* trigonal CCdSiTe(11-20) slab (P3m1, no. 156), d_slab = 3.9 Å: DFT (PBEsol) mean distance to the nearest neighbour 2.025 Å, distance between the film's outermost nuclei 2.096 Å, shortest distance between two atoms 1.732 Å
* rhombohedral CHfNNb (R3m, no. 160), V_Hf (q = 0), 28-atom cell, chemical potentials of the pure elements: rev-vdW-DF2 (remark: doubtful: it includes the strain energy of another functional's geometry) formation energy 4.4 eV
* rutile HfO2(001) slab (P42/mnm, no. 136), d_slab = 4.8 Å: DFT-LDA electron affinity 2.5 eV [experimental value: HfO2 (phase not stated): electron affinity 2.7 eV]
* trigonal Cd2HgSSe2 (P3m1, no. 156): DFT (PBEsol) (remark: doubtful: the k-mesh, or the interpolation on it, may be too coarse) transverse speed of sound in a polycrystal 1.509 km/s, elastic Debye temperature 168.6 K